First-principles data

formula & space group & system & theory & result \\
\hline
Cu2ZnGeS2Te2 & Fmm2 & Si substituting for Ge, 1 in 4 & SevenNet-0 (machine-learned potential) & substitution energy E$_{sub}$ -0.33 eV \\
MoNb$_{2}$Ni & P4/mmm, No. 123 & (110) facet, 6.8 Å thick & PBEsol & workfunction 4.63 eV \\